Simulation summary

Tl5P3S3 [Pmm2]; DFT-r2SCAN; highest zone-centre vibration of the computed cell 319.1 cm⁻¹
TeO2 [Pmc21]; SevenNet-0+D3(BJ) (machine-learned potential); highest zone-centre vibration of the computed cell 715.6 cm⁻¹
orthorhombic Au1 C1 N1 S1 [Pnnm]; DFT-HSE06; highest zone-centre vibration of the computed cell 2264 cm⁻¹
tetragonal Ag2 Hg1 Si1 Te4 [I-42m]; DFT-r2SCAN; highest zone-centre vibration of the computed cell 343.4 cm⁻¹
Mo3WO12 [Cm]; DFT-PBEsol; highest zone-centre vibration of the computed cell 1008 cm⁻¹
orthorhombic Ga1 In1 O3 [Cmc21]; HSE06+D3(BJ); highest zone-centre vibration of the computed cell 742.5 cm⁻¹
AgGaSe2 [P42/m]; DFT-PBEsol; highest zone-centre vibration of the computed cell 280.5 cm⁻¹
monoclinic B2 Pb1 S2 Se2 [C2]; DFT-r2SCAN; highest zone-centre vibration of the computed cell 751.1 cm⁻¹; energy of mixing from PbB2Se4 and PbB2S4 in the I422 structure 5.484 meV/atom
rhombohedral Gd1 La1 N2 [R-3m]; DFT-r2SCAN; highest zone-centre vibration of the computed cell 510.7 cm⁻¹; largest spin moment on one atom 6.984 μB
monoclinic Ag2 S2 Se2 Si1 Zn1 [Pc]; DFT-r2SCAN; highest zone-centre vibration of the computed cell 499.4 cm⁻¹; energy of mixing from Ag2ZnSiS4 and Ag2ZnSiSe4 in the Pmn21 structure 1.742 meV/atom
monoclinic Br2 Cl2 Cs2 In1 K1 [P2/m]; DFT-r2SCAN; highest zone-centre vibration of the computed cell 128.0 cm⁻¹
orthorhombic Ag2 K1 Mg2 Rb1 Te4 [C222]; DFT-r2SCAN; highest zone-centre vibration of the computed cell 252.2 cm⁻¹; energy of mixing from RbMgAgTe2 and KMgAgTe2 in the I-4m2 structure 0.801 meV/atom
cubic Ce3 O8 Sn1 [Pm-3m]; MACE-MPA-0 (machine-learned potential); highest zone-centre vibration of the computed cell 570.1 cm⁻¹
anatase-type tin(IV) oxide [I41/amd]; DFT-PBEsol; highest zone-centre vibration of the computed cell 723.4 cm⁻¹
CaMgInZn3 [I4/mmm]; PET-OMAD-S (machine-learned potential); highest zone-centre vibration of the computed cell 215.3 cm⁻¹
monoclinic Pb3 Se4 Sn1 [C2/m]; DFT (LDA); highest zone-centre vibration of the computed cell 146.9 cm⁻¹